DFT results

UAsSe (#129); r²SCAN; m(U): 2.42 μB; m(As): -0.04 μB; m(Se): -0.05 μB [lab value: ordered moment = 1.36 μB (for U, neutron diffraction)]
Sr2YMg (P4mm); r²SCAN; m(Y): 0.34 μB
Sc4MgC2S (P-6m2); r²SCAN; m(Mg): 0.08 μB
Mg3Ni2Pd (P4/mmm); r²SCAN; m(Ni): 0.33 μB